Simulation summary

amorphous InGaZnO4 of low density (4.75 g/cm³), In atom (bonded to 5 O at 2.08 to 2.20 Å), defect-free, quenched sample 1 by r2SCAN (remark: such values missed their lab check, which had only other elements; a learned potential made the glass) => nuclear quadrupole interaction constant C_Q(¹¹⁵In) 233 MHz, quadrupole asymmetry parameter η 0.83
In-Ga-Zn oxide (amorphous, 3:2:1 metal atomic ratio), In atom (bonded to 6 O; 3.53 Å from the defect) at an O vacancy (charge +2; the missing O was bonded to 2 In, 1 Ga and 1 Zn; nearest metals Zn at 2.5 Å, In at 2.8 Å, Ga at 2.8 Å, In at 3.3 Å and In at 3.5 Å) by HSE06 on r2SCAN geometries (remark: such values missed their lab check, which had only other elements; a learned potential made the glass; includes a lasting rearrangement of the glass) => nuclear quadrupole interaction constant C_Q(¹¹⁵In) 210 MHz
In-Ga-Zn oxide (amorphous, 2:1:1 metal atomic ratio), In atom (bonded to 5 O; 3.48 Å from the defect) at interstitial H (charge +1; as a hydroxyl; nearest metals Ga at 2.5 Å, In at 2.6 Å, In at 2.6 Å, Zn at 2.8 Å and In at 2.9 Å) by HSE06 on r2SCAN geometries (remark: such values missed their lab check, which had only other elements; a learned potential made the glass; the sign means little, as η is near 1) => nuclear quadrupole interaction constant C_Q(¹¹⁵In) -336 MHz
amorphous In-Ga-Zn oxide (In:Ga:Zn = 2:2:1), In atom (bonded to 5 O; to 6 O without the defect; 2.63 Å from the defect) at interstitial H (charge -1; as H on metal; nearest metals Zn at 1.6 Å, In at 2.3 Å, In at 2.6 Å, Ga at 3.4 Å and In at 3.6 Å) by r2SCAN (remark: such values missed their lab check, which had only other elements; a learned potential made the glass; usually not the lowest form at this charge) => nuclear quadrupole interaction constant C_Q(¹¹⁵In) 222 MHz, quadrupole asymmetry parameter η 0.88